Computed values

Q: What does DFT-LDA give for YScAu2Ge2 [P3m1, no. 156]?
A: The density of states within about 0.2 eV of the Fermi energy is 0.284 states/eV per atom.

Q: What does DFT (PBEsol) give for karelianite (V2O3)?
A: The density of states within about 0.2 eV of the Fermi energy is 0.304 states/eV per atom, the degree of spin polarisation around E_F is 23.06 % and the maximum atom-resolved spin moment is 0.868 μB.
As measured, it has an ordered moment of 1.2 μB (for V).

Task: estimate the r2SCAN-L result for CaLi2In [Fm-3m, no. 225].
Answer: density of states within about 0.2 eV of the Fermi energy 0.643 states/eV per atom and mean Fermi speed 4.177 10⁵ m/s

Q: What does DFT-LDA give for NiCuAl2 [Cm, no. 8]?
A: The density of states within about 0.2 eV of the Fermi energy is 0.232 states/eV per atom, the mean Fermi speed is 8.361 10⁵ m/s, the isotropically averaged Drude plasma energy is 6.181 eV and the (ρλ)_avg over directions is 12.03 10⁻¹⁶ Ω m².

Q: What does hybrid DFT (HSE06) give for LaYPd4Al2 [P-6m2, no. 187]?
A: The density of states within about 0.2 eV of the Fermi energy is 0.426 states/eV per atom.

Q: What does TM give for PdIn2 [I4/mcm] (remark: doubtful)?
A: The density of states within about 0.2 eV of the Fermi energy is 0.374 states/eV per atom.

Q: What does PBEsol+SOC give for RuRhAl [Cmcm] (on the lattice of RuCoAl)?
A: The density of states within about 0.2 eV of the Fermi energy is 1.145 states/eV per atom.

Task: estimate the optB86b-vdW+SOC result for TiVCo2Sb2 [P-4m2].
Answer: density of states within about 0.2 eV of the Fermi energy 0.764 states/eV per atom, maximum atom-resolved spin moment 1.129 μB and maximum on-site orbital magnetic moment (absolute value) 0.017 μB

Q: What does r2SCAN+SOC give for TaPt [Cmcm, no. 63] (ε_biax = +3% in the (010) plane)?
A: The density of states within about 0.2 eV of the Fermi energy is 0.694 states/eV per atom, the mean Fermi speed is 3.334 10⁵ m/s, the strain energy per atom is 34.07 meV/atom and the mean in-plane stress σ_∥ (positive = tensile) is 10.71 GPa.

Q: What does hybrid DFT (HSE06) give for CdCuSb2 [Amm2, no. 38]?
A: The density of states within about 0.2 eV of the Fermi energy is 0.268 states/eV per atom and the mean Fermi speed is 11.88 10⁵ m/s.

Q: What does r2SCAN+SOC give for InGa2NAs2 [Imm2] (+1.12% shear strain between [100] and [001])?
A: The density of states within about 0.2 eV of the Fermi energy is 0.043 states/eV per atom, the strain energy per atom is 0.443 meV/atom and the shear component of the stress tensor is 0.635 GPa.

Task: estimate the hybrid DFT (HSE06) result for Ni2Al [Cmc2_1, no. 36] (at 2.5 GPa).
Answer: density of states within about 0.2 eV of the Fermi energy 0.389 states/eV per atom

Task: estimate the r2SCAN+rVV10 result for Ni3N [P6322] (+2.4% biaxial strain in the (10-10) plane, other dimensions held).
Answer: density of states within about 0.2 eV of the Fermi energy 0.601 states/eV per atom, strain energy per atom 16.18 meV/atom and mean in-plane stress σ_∥ (positive = tensile) 10.54 GPa

Task: estimate the DFT (PBEsol) result for Li3TbBi2 [P-3m1].
Answer: density of states within about 0.2 eV of the Fermi energy 1.280 states/eV per atom, degree of spin polarisation around E_F -93.78 % and maximum atom-resolved spin moment 5.796 μB

Task: estimate the OFR2 result for Zr4N3 [I4/mmm, no. 139].
Answer: density of states within about 0.2 eV of the Fermi energy 0.494 states/eV per atom

Task: estimate the HSEsol+SOC result for HfZrCO [R3m, no. 160].
Answer: density of states within about 0.2 eV of the Fermi energy 0.064 states/eV per atom